Within rev-vdW-DF2, HfBr4 on O-precovered Ru(0001) (quarter monolayer, hcp hollows, 2×2 periodicity) (coverage 0.99 per nm², intact) (remark: partly dissociated, with a bond stretched by over 18%; a bond of the surface opens) is found to have a min. d(Hf–O), adsorbate Hf to surface O of 1.93 Å.
Within r2SCAN+rVV10, HfF4 adsorbed on dried amorphous SiO2, with strained, exposed Si and 1.4 free OH per nm² (coverage 0.69 per nm², intact) (remark: partly dissociated, with a bond stretched by over 18%; one small patch, and a learned potential made the glass; the surface is metastable, as it has a lower form; at best metastable, as a reacted form is lower in r2SCAN+rVV10) is found to have a min. d(Hf–O), adsorbate Hf to surface O of 2.21 Å, a min. d(F–Si), adsorbate F to surface Si of 1.67 Å and a maximum change in Hf–F bond length upon adsorption of 0.444 Å.